Calculated properties

| compound | system | functional | remark | shortest bond length Al-Ru [Å] | longest bond length Al-Ru [Å] | shortest bond length Al-Al [Å] | longest bond length Al-Al [Å] | bond length Al-O (to the adsorbate) [Å] |
|---|---|---|---|---|---|---|---|---|
| bare RuAl(110) | surface Al atom (bonded to 6 Ru and 3 Al, and to O of the adsorbate; level with the adsorbate-free surface's top heavy atom) beside reacted N2O (split into N2 (on Ru) and O (on Al and Ru)), coverage 1.00 per nm² | r2SCAN+rVV10 | other products may be lower | 2.49 | 2.76 | 2.84 | 2.99 | 1.79 |